RuMnV (space group P3m1)
functional: r2SCAN
avg. Bader vol. (V): 10.0 Å3
avg. Bader vol. (Mn): 12.0 Å3
avg. Bader vol. (Ru): 18.3 Å3

CaIrGaSn (space group Amm2)
functional: r2SCAN
avg. Bader vol. (Ca): 13.8 Å3
avg. Bader vol. (Ir): 26.3 Å3
avg. Bader vol. (Ga): 18.4 Å3
avg. Bader vol. (Sn): 24.6 Å3

PtLi$_{2}$Sb (space group F$\bar{4}$3m)
functional: r2SCAN
avg. Bader vol. (Li): 3.4 Å3
avg. Bader vol. (Pt): 29.1 Å3
avg. Bader vol. (Sb): 26.8 Å3

YPtAl11 (space group C2/m)
functional: r2SCAN
avg. Bader vol. (Y): 16.7 Å3
avg. Bader vol. (Pt): 34.8 Å3
avg. Bader vol. (Al): 15.3 Å3

Y$_{4}$SbPTe$_{2}$ (space group P2/m)
functional: r²SCAN+rVV10
avg. Bader vol. (Y): 16.5 Å3
avg. Bader vol. (Sb): 39.9 Å3
avg. Bader vol. (P): 33.0 Å3
avg. Bader vol. (Te): 40.8 Å3

Ir$_{2}$Ni (space group Immm)
functional: r2SCAN
avg. Bader vol. (Ni): 9.6 Å3
avg. Bader vol. (Ir): 14.7 Å3

AuPdCa$_{4}$ (space group P4/mmm)
functional: r2SCAN
avg. Bader vol. (Ca): 17.8 Å3
avg. Bader vol. (Pd): 52.7 Å3
avg. Bader vol. (Au): 55.7 Å3

Ag$_{2}$ScY$_{3}$ (space group P4/mmm)
functional: r2SCAN
avg. Bader vol. (Y): 20.5 Å3
avg. Bader vol. (Sc): 28.4 Å3
avg. Bader vol. (Ag): 31.4 Å3